Calculated properties

formula & symmetry & system & functional & result & experiment \\
\hline
ZnSi$_2$N$_2$Br$_4$ & P2$_1$, No. 4 & - & hybrid DFT (HSE06) & computed smallest direct band-gap energy E$_g$,dir 4.72 eV & - \\
Zn$_2$CoMnO$_4$ & Pm, No. 6 & - & r2SCAN+U+rVV10 & computed smallest direct band-gap energy E$_g$,dir 0.39 eV & - \\
AgBI$_4$ & Aea2, No. 41 & - & hybrid DFT (HSE06) & computed smallest direct band-gap energy E$_g$,dir 3.39 eV & - \\
Sr2LuNbO6 & P21/c & - & hybrid DFT (HSE06) & computed smallest direct band-gap energy E$_g$,dir 4.95 eV; D$_{calc}$ 6.52 g cm⁻³; formation energy ΔE$_{cp}$ relative to the most competing phases -29 meV atom⁻¹ & - \\
Cr$_4$B$_6$O$_{15}$ & P2$_1$, No. 4 & - & r2SCAN+U & computed smallest direct band-gap energy E$_g$,dir 3.64 eV & - \\
Na2LiScP2 & Ibam & - & HSEsol & computed smallest direct band-gap energy E$_g$,dir 1.78 eV; D$_{calc}$ 2.08 g cm⁻³ & - \\
MgHg$_2$Se$_3$ & Imm2, No. 44 & - & hybrid DFT (HSE06) & computed smallest direct band-gap energy E$_g$,dir 0.97 eV & - \\
Cs$_4$Sn$_3$I$_2$Br$_{10}$ & C2/m, No. 12 & - & hybrid DFT (HSE06) & computed smallest direct band-gap energy E$_g$,dir 0.63 eV & - \\
BaPbSiO$_3$(SeO$_3$) & P1, No. 1 & - & hybrid DFT (HSE06) & computed smallest direct band-gap energy E$_g$,dir 4.74 eV & - \\
hexagonal Bi$_2$Ge$_2$Te$_5$ & P-3m1, No. 164 & - & r2SCAN+D4 & computed smallest direct band-gap energy E$_g$,dir 0.86 eV & - \\
La2SnTe3 & P42/nmc & - & HSEsol & computed smallest direct band-gap energy E$_g$,dir 0.51 eV; D$_{calc}$ 7.02 g cm⁻³; formation energy ΔE$_{cp}$ relative to the most competing phases 27 meV atom⁻¹ & - \\
K$_3$HgCd$_2$Sb$_3$ & P-62m, No. 189 & - & HSEsol & computed smallest direct band-gap energy E$_g$,dir 0.45 eV; D$_{calc}$ 4.87 g cm⁻³; formation energy ΔE$_{cp}$ relative to the most competing phases 37 meV atom⁻¹ & - \\
LiCuHgBr$_4$ & I-4, No. 82 & - & hybrid DFT (HSE06) & computed smallest direct band-gap energy E$_g$,dir 2.10 eV & - \\
ZnBe$_2$CrN$_4$ & Pc, No. 7 & - & hybrid DFT (HSE06) & computed smallest direct band-gap energy E$_g$,dir 2.14 eV & - \\
Ca$_4$Co$_3$O$_9$ & P1, No. 1 & - & r2SCAN+U & computed smallest direct band-gap energy E$_g$,dir 1.10 eV & - \\
silver monoiodide & P3m1, No. 156 & - & HSEsol & computed smallest direct band-gap energy E$_g$,dir 1.43 eV; D$_{calc}$ 5.93 g cm⁻³; formation energy ΔE$_{cp}$ relative to the most competing phases 41 meV atom⁻¹ & AgI (iodyrite, hexagonal, P63mc): density = 5.69 g/cm³ (specific gravity); AgI (wurtzite, P63mc): band gap = 2.8 eV (300 K) \\
RbNa$_2$BO$_3$ & Pmmn, No. 59 & - & hybrid DFT (HSE06) & computed smallest direct band-gap energy E$_g$,dir 5.11 eV & - \\
K$_2$Na$_3$Te$_3$ & I4/m, No. 87 & - & hybrid DFT (HSE06) & computed smallest direct band-gap energy E$_g$,dir 0.81 eV & - \\
caesium chlorochromate & R3m, No. 160 & no spin & r2SCAN+U & computed smallest direct band-gap energy E$_g$,dir 3.32 eV & - \\
SiBO$_3$F & R3, No. 146 & - & hybrid DFT (HSE06) & computed smallest direct band-gap energy E$_g$,dir 8.30 eV & - \\
Li$_2$FeO$_3$ & Fdd2, No. 43 & - & DFT (r2SCAN) & computed smallest direct band-gap energy E$_g$,dir 0.40 eV & - \\
BaSrZr2O3N2 & P4/nmm & - & DFT (r2SCAN) & computed smallest direct band-gap energy E$_g$,dir 1.96 eV & - \\
Ba3SrI8 & I4/mmm & - & hybrid DFT (HSE06) & computed smallest direct band-gap energy E$_g$,dir 4.16 eV & - \\
Cs2KYbF6 & Fm-3m & - & hybrid DFT (HSE06) & computed smallest direct band-gap energy E$_g$,dir 6.82 eV & - \\